Simulation summary

When monoclinic sodium yttrium chloride is calculated with r²SCAN, the density is 2.46 g/cm³, the energy above competing phases is 8 meV/atom and the cohesive energy is 3.83 eV/atom.
When CuNbO3F (space group P-1) is calculated with r²SCAN, the density is 4.95 g/cm³, the energy above competing phases is 27 meV/atom and the cohesive energy is 5.58 eV/atom.
When Hf2Fe3Si (space group P63/mmc) is calculated with r²SCAN+rVV10, the density is 10.91 g/cm³, the energy above competing phases is -19 meV/atom, the cohesive energy is 6.00 eV/atom and the states at Fermi level is 0.34 per eV per atom.
We ran r²SCAN on SrPdIn3 (space group Pnma) and found that its density is 7.15 g/cm³, its energy above competing phases is 27 meV/atom, its cohesive energy is 3.21 eV/atom and its states at Fermi level is 0.37 per eV per atom.
We ran r²SCAN+U on nickel metasilicate (NiSiO3) (space group C2/c) and found that its density is 4.17 g/cm³ and its energy above competing phases is 22 meV/atom.
We ran r²SCAN on La3ZnO6 (space group Cmc21) and found that its density is 6.02 g/cm³, its energy above competing phases is 89 meV/atom, its cohesive energy is 6.05 eV/atom and its states at Fermi level is 0.25 per eV per atom.
We ran r²SCAN on FeGaAl (space group Pmmm) and found that its density is 5.46 g/cm³, its energy above competing phases is 12 meV/atom, its cohesive energy is 3.87 eV/atom and its states at Fermi level is 0.09 per eV per atom.
When Mg2Co5B4 (space group Pbam) is calculated with r²SCAN, the density is 6.22 g/cm³, the energy above competing phases is 31 meV/atom, the cohesive energy is 4.90 eV/atom and the states at Fermi level is 0.26 per eV per atom.
When SrP (space group P-62m) is calculated with r²SCAN, the density is 3.46 g/cm³, the energy above competing phases is -26 meV/atom and the cohesive energy is 3.84 eV/atom.
We ran r²SCAN on BaSrAl4O8 (space group P21) and found that its density is 3.83 g/cm³, its energy above competing phases is 21 meV/atom and its cohesive energy is 6.24 eV/atom.
When BaNb7O9 (space group P4/mmm) is calculated with r²SCAN, the density is 7.04 g/cm³, the energy above competing phases is -3 meV/atom, the cohesive energy is 6.79 eV/atom and the states at Fermi level is 0.21 per eV per atom.
When RbLiPbO3 (space group P21/m) is calculated with r²SCAN+rVV10, the density is 6.14 g/cm³, the energy above competing phases is -1 meV/atom and the cohesive energy is 3.84 eV/atom.
When Sr2Ge2Se5 (space group P21/c) is calculated with r²SCAN+rVV10, the density is 4.98 g/cm³, the energy above competing phases is -21 meV/atom and the cohesive energy is 4.09 eV/atom. Experiment gives it a density of 4.992 g/cm³ (monoclinic, calculated from lattice parameters).
When zinc-blende mercury selenide (space group F-43m) is calculated with r²SCAN, the density is 7.86 g/cm³, the cohesive energy is 1.75 eV/atom and the states at Fermi level is 0.008 per eV per atom. When it is measured, the density is 8.24 g/cm³ (zincblende, calculated from unit cell) and the cohesive energy is 1.82 eV per atom (298 K).
We ran r²SCAN on Th2C (space group Fd-3m) and found that its density is 10.54 g/cm³, its energy above competing phases is 51 meV/atom, its cohesive energy is 6.75 eV/atom and its states at Fermi level is 0.84 per eV per atom.
We ran r²SCAN+rVV10 on CuZn2AlTe4 (space group I-42m) and found that its density is 5.51 g/cm³, its energy above competing phases is 0 meV/atom and its cohesive energy is 3.12 eV/atom.
When TiSn2O6 (space group P42/mnm) is calculated with r²SCAN, the density is 6.09 g/cm³, the energy above competing phases is 33 meV/atom and the cohesive energy is 5.43 eV/atom.
We ran r²SCAN on YNi2Ga3 (space group P6/mmm) and found that its density is 7.44 g/cm³, its energy above competing phases is 10 meV/atom, its cohesive energy is 4.25 eV/atom and its states at Fermi level is 0.38 per eV per atom.
When CeNd2Os2 (space group Immm) is calculated with GGA-PBEsol, the density is 11.56 g/cm³, the energy above competing phases is 0 meV/atom and the states at Fermi level is 1.01 per eV per atom.
When V8MoCr2 (space group C2/m) is calculated with r²SCAN, the density is 6.94 g/cm³, the energy above competing phases is 37 meV/atom, the cohesive energy is 4.55 eV/atom and the states at Fermi level is 1.25 per eV per atom.
We ran r²SCAN on beta-copper(I) iodide (space group P63mc) and found that its density is 5.79 g/cm³, its energy above competing phases is 24 meV/atom and its cohesive energy is 2.77 eV/atom. As measured, CuI (F-43m) has a density of 5.62 g/cm³ (288 to 298 K) and a cohesive energy of 2.65 eV per atom.
When MnCoP2 (space group Pmn21) is calculated with r²SCAN, the density is 6.26 g/cm³, the energy above competing phases is 71 meV/atom, the cohesive energy is 4.19 eV/atom and the states at Fermi level is 0.62 per eV per atom.
When ordered BeTe0.5S0.5 (space group I-42d) is calculated with r²SCAN+rVV10, the density is 4.09 g/cm³, the energy above competing phases is 69 meV/atom and the cohesive energy is 4.12 eV/atom.
We ran r²SCAN on CaZn2 (space group P63/mmc) and found that its density is 4.86 g/cm³, its energy above competing phases is 21 meV/atom, its cohesive energy is 1.97 eV/atom and its states at Fermi level is 0.43 per eV per atom.
When ScCo3SiC (space group P6/mmm) is calculated with r²SCAN, the density is 6.57 g/cm³, the energy above competing phases is 40 meV/atom, the cohesive energy is 5.49 eV/atom and the states at Fermi level is 0.26 per eV per atom.
We ran r²SCAN on TiFeNi6 (space group P4/mmm) and found that its density is 8.50 g/cm³, its energy above competing phases is 36 meV/atom, its cohesive energy is 4.92 eV/atom and its states at Fermi level is 0.59 per eV per atom.
When Ni2Ge3O8 (space group C2/m) is calculated with r²SCAN+U, the density is 5.79 g/cm³ and the energy above competing phases is 78 meV/atom.
When spinel zinc ferrite is calculated with r²SCAN, the density is 5.36 g/cm³, the energy above competing phases is 30 meV/atom and the cohesive energy is 4.81 eV/atom. When it is measured, the density is 5.33 g/cm³ (293 K).
When NdCI (space group C2/m) is calculated with vdW-DF-cx, the density is 5.95 g/cm³, the energy above competing phases is 8 meV/atom and the states at Fermi level is 0.24 per eV per atom.
We ran r²SCAN+rVV10 on MgAl2Se2S2 (space group R-3m) and found that its density is 3.18 g/cm³, its energy above competing phases is 2 meV/atom and its cohesive energy is 4.26 eV/atom.
When Co3Al (space group Fm-3m) is calculated with r²SCAN, the density is 7.48 g/cm³, the energy above competing phases is 43 meV/atom, the cohesive energy is 4.67 eV/atom and the states at Fermi level is 0.71 per eV per atom.
We ran r²SCAN on Mn5Ga8 (space group R3m) and found that its density is 6.97 g/cm³, its energy above competing phases is 112 meV/atom, its cohesive energy is 3.08 eV/atom and its states at Fermi level is 0.37 per eV per atom.